Simulation summary

Q: What does r2SCAN+SOC give for Y2GaSnGe (space group P21/m)?
A: The density of states within about 0.4 eV of the Fermi level is 0.471 states/eV per atom.

Task: estimate the DFT (PBEsol) result for Ir substituting for Rh (14-fold site) in Hf4Rh3Zn (space group I4/mmm) (1 in 12).
Answer: density of states within about 0.4 eV of the Fermi level 0.728 states/eV per atom

Q: What does DFT (PBEsol) give for Sr$_{4}$Ca$_{4}$La$_{8}$In$_{15}$Sn (space group R3m, rhombohedral)?
A: The density of states within about 0.4 eV of the Fermi level is 0.691 states/eV per atom.

Task: estimate the r2SCAN meta-GGA result for neutral Mo on the W site in WMo$_{3}$ (space group Pm-3n, cubic) (supercell size: 32 atoms).
Answer: density of states within about 0.4 eV of the Fermi level 0.558 states/eV per atom